Crystal, Space group, Case, Functional, Remark, Result
pristine α-Al2O3(0001), -, "Si atom (bonded to 2 C and 2 N) of intact adsorbed SiMe2(NMe2)2, coverage 0.73 per nm²", r²SCAN on r²SCAN+rVV10 geometries, "at best metastable, as a reacted form is lower", "Bader charge of Si (ground state) 2.87 e; Bader charge of Si (with the core hole, counting its charge) 2.11 e; adsorbate's gain of Bader electrons with the core hole (which overstates the charge transfer) 0.11"
"dissociative attachment of a free electron to TiCl4 (gas phase, products TiCl3⁻ and Cl)", -, -, r²SCAN-D4//ωB97X-D3(BJ), not checked against measurements, thermochemical threshold energy at 0 K 2.32 eV
non-crystalline HfO2 carrying 6.7 OH per nm² of surface, -, "surface Hf atom (bonded to 6 O, and to C of the adsorbate; 1.4 Å below the adsorbate-free surface's top heavy atom) beside intact adsorbed AlMe3, coverage 0.84 per nm²", r²SCAN on r²SCAN+rVV10 geometries, "one small patch, and a learned potential made the glass; a bond of the surface opens", "Bader charge of Hf (ground state) 2.65 e; Bader charge of Hf (with the core hole, counting its charge) 2.76 e"
orthorhombic Pt2Ta, "Cmcm, orthorhombic", "r2SCAN structure, axes c < b < a", HSE06, -, ballistic conductance per area (across the (111) plane) 0.452 ×10¹⁵ S/m²
the aqueous cleavage of the Si-C bond of Si(OSiH3)(OH)2-CH3 (a cluster model of a low-k organosilicate) by water, -, "3 further explicit waters, in pure water, an alternative to the lowest path found, direct path with no adduct", ωB97M-V/C-PCM//B3LYP-D4, this method missed its lab check, Gibbs energy barrier at 25 °C (largest rise from the reactants or any minimum reached first) 208.8 kJ/mol
gas-phase dissociation InMe3(OH2)⁻ (in loosely held pieces) → InMe3⁻ + H2O, -, -, ωB97M-V//ωB97X-D3(BJ), not checked against measurements, dissociation energy at 0 K 0.34 eV
the aqueous equilibrium [Zr(OH)4(H2O)2] + C2H2O4 ⇌ [Zr(C2O4)(OH)2(H2O)3] + H2O, -, "ligand, in any protonation state: oxalate", ωB97M-V/SMD//B3LYP-D4 with 12 explicit outer waters plus a DLPNO-CCSD(T) correction found without them, "not checked against measurements, and ωB97M-V/SMD's mean absolute error on binding constants is 1.8 log units", log10 of the equilibrium constant at 25 °C 16.3
elementary step MoCl3* → MoCl2* + Cl* on Si-terminated MoSi2(10-11) (hexagonal phase), -, -, harmonic transition-state theory on RPBE//rev-vdW-DF2, "the surface itself rearranges; no saddle, as the path falls straight to the products", log10 of the forward rate constant in s⁻¹ (200 °C) 12.9; log10 of the forward rate constant in s⁻¹ (300 °C) 12.9; log10 of the forward rate constant in s⁻¹ (400 °C) 13.0
regular B-N bond near the interface of h-BN on monolayer MoS2, -, "1.8 Å into the h-BN from interface 1, total charge 0, reaction: among the atoms of B-N + H2, a step that breaks H-H and forms B-H and N-H", r²SCAN+rVV10, one path at one site in one model; a more direct path may be much lower; an end point may not be fully relaxed; may include a change elsewhere in the stack; not checked against measurements, forward barrier 1.79 eV; reverse barrier 0.53 eV
Si2N2O, Cmc21, "O on N's site, charge 0, spin 1/2, about C1 symmetry, nucleus: N with 3 Si at 1.71 to 1.75 Å, 1.75 Å from the atom with the most spin, mean of 2 alike", DD-PBE0 on HSE06 geometries, this charge is never the stable one, isotropic ¹⁴N hyperfine coupling a 23.8 MHz; axial ¹⁴N hyperfine coupling b (A∥ = a + 2b) 2.99 MHz; quadrupole coupling eQVzz/h of ¹⁴N -2.17 MHz; net spin on the atom (in its Voronoi cell) 0.061 electrons
V_N near the Si3N4/Al0.25Ga0.75N interface on the polar faces of Al0.25Ga0.75N, -, "1.2 Å into the amorphous Si3N4 from interface 1, the metal face, (0001), of Al0.25Ga0.75N against Si3N4, at a site bonded to 1 Ga + 2 Si", HISS, one site in one model; shallow levels aren't counted, stable charge with the Fermi level at the VBM of Al0.25Ga0.75N 3 e; stable charge with the Fermi level at the CBM of Al0.25Ga0.75N -1 e
"B–Ir pair (neutral atoms, isolated)", -, "lowest electronic state found, the interaction energy over the bare nuclei's repulsion", scalar-relativistic r²SCAN, "not checked against measurements; lacks spin-orbit coupling, which matters here", screening function (1.3 Å apart) 0.000426; screening function (1.4 Å apart) -0.000460; screening function (1.5 Å apart) -0.00106
clean Si(001)-(2×1) under +1.5% biaxial strain, -, "reaction AsH3(g) → AsH2* + H* (dissociative adsorption) at the two atoms of one dimer (bare Si and bare Si), 2.44 nm² cell", HSE06-D3(BJ)//r²SCAN+rVV10, not checked against measurements, adsorption energy before reaction (negative if bound) -1.18 eV; reaction energy (from the separated reactants to the product) -2.62 eV
"amorphous mixed oxide of indium, gallium and zinc in the atomic proportions 2:1:3", -, "Zn atom (bonded to 4 O; to 5 O without the defect; 2.26 Å from the defect) at an O vacancy holding two H (charge +2; as one H on metal and a hydroxyl; the missing O was bonded to 1 In and 2 Zn; nearest metals Zn at 1.9 Å, In at 2.2 Å, Zn at 2.4 Å, In at 3.1 Å and Zn at 3.6 Å)", LAK on r²SCAN geometries, such values missed their lab check; a learned potential made the glass, quadrupole coupling C_Q of ⁶⁷Zn 46.3 MHz
interstitial Co inside the layer in free-standing monolayer 1T-PtSe2, -, -, dielectric-dependent range-separated hybrid r²SCAN, the same atoms are lower as another defect; such values missed their lab check, transition level above valence band (+1/0) 0.41 eV; transition level below conduction band (+1/0) 2.06 eV; transition level relative to the vacuum level (+1/0) -6.03 eV
reaction Ni(Me-amd)* → Ni* + Me-amd* on Al/Ni-terminated NiAl(110), -, "Me-amd: N,N'-dimethylacetamidinate", harmonic transition-state theory on r²SCAN+rVV10//rev-vdW-DF2, the same calculation in rev-vdW-DF2 missed its lab check on barriers; the saddle has no imaginary mode on a rigid slab, "log10 of the forward rate constant in s⁻¹ (200 °C) 7.1; log10 of the forward rate constant in s⁻¹ (300 °C) 8.0; log10 of the forward rate constant in s⁻¹ (400 °C) 8.6; log10 of the backward rate constant in s⁻¹ (300 °C, per site at unit coverages) 10.5"